Calculated properties

| formula | space group | theory | remark | energy above the ground-state hull [meV per atom] | mass per unit volume [g/cc] | formation energy per atom including spin-orbit coupling [eV/atom] |
|---|---|---|---|---|---|---|
| Na3Sm2TbTe6 | C2/m | r2SCAN+rVV10 | 4f levels left out | 0.0 | 5.64 | -1.564 |